Simulation summary

| formula | space group | functional | volume [Å^3/atom] |
|---|---|---|---|
| Pb₄Fe₂O₇ | C2/m | r²SCAN+U | 16 |